Simulation summary

ScLaO3 [No. 156], in the unit cell of LaLuO3
functional: DFT-r2SCAN
elastic stiffness constant C11: 166.1 GPa
elastic stiffness constant C12: 114.5 GPa
elastic stiffness constant C13: 48.78 GPa
elastic stiffness constant C33: 88.45 GPa
elastic stiffness constant C44: 47.74 GPa